Within HSE06-D3//r²SCAN+rVV10, WCl5 adsorbed on α-cristobalite SiO2(101) with 4.9 F per nm² (coverage 0.61 per nm², intact) (remark: not checked against measurements) is found to have an adsorption energy (negative if bound) of -0.56 eV.
CO adsorbed on Si-terminated PtSi(011) (axes b < a < c) precovered with 12.7 Pt per nm² (1.58 nm² cell) was studied in rev-vdW-DF2 (remark: this method missed its lab check on clean surfaces; the surface itself rearranges; the layer rearranges into a lower form than its reference; an adsorbed state may be short-lived; the layer has a lower arrangement that the search missed; the layer is metastable), where its adsorption energy (negative if bound) equals -1.89 eV and its change in adsorption energy from the clean surface (positive if weaker) equals -1.25 eV.
C₆H₆ on O/Mo(321) at an O precoverage of 16.2 atoms/nm² (1.11 nm² cell) was studied in RPBE//rev-vdW-DF2 (remark: the same calculation in rev-vdW-DF2 missed its lab check on clean surfaces), where its adsorption energy (negative if bound) equals 0.21 eV.
Within r²SCAN+rVV10//rev-vdW-DF2, Sc(Me-amd)3 adsorbed on Al/Sc-terminated Al3Sc(111) precovered with 10.3 Sc per nm² (2.03 nm² cell, Me-amd: N,N'-dimethylacetamidinate) (remark: the same calculation in rev-vdW-DF2 missed its lab check on clean surfaces; the surface itself rearranges) is found to have an adsorption energy (negative if bound) of -7.13 eV and a change in adsorption energy from the clean surface (positive if weaker) of -4.40 eV.
Within rev-vdW-DF2, CH2CCHCCH adsorbed on Ir(100) (remark: this method missed its lab check) is found to have an adsorption energy (negative if bound) of -5.82 eV and a formation energy (against CH4(g) and H2(g)) of 3.55 eV.
Within r²SCAN+rVV10//rev-vdW-DF2, SiHCl₃ adsorbed on the Cp-precovered, Co/Si-terminated CoSi(100) surface (1.9 Cp/nm²) (1.56 nm² cell) (remark: the same calculation in rev-vdW-DF2 missed its lab check on clean surfaces; the slab's lower magnetic state isn't used) is found to have an adsorption energy (negative if bound) of -0.77 eV.
CH₂CHCHCH₂_ads on rhodium (100) was studied in r²SCAN+rVV10//rev-vdW-DF2 (remark: the same calculation in rev-vdW-DF2 missed its lab check), where its adsorption energy (negative if bound) equals -3.12 eV and its formation energy (against CH4(g) and H2(g)) equals 2.23 eV.
W(CO)₆/hydroxylated bixbyite In₂O₃(111), bridging OH density 3.4 nm⁻² (coverage 0.56 per nm², intact) was studied in RPBE-D3//r²SCAN+rVV10 (remark: not checked against measurements; a bond of the surface opens), where its adsorption energy (negative if bound) equals -0.35 eV.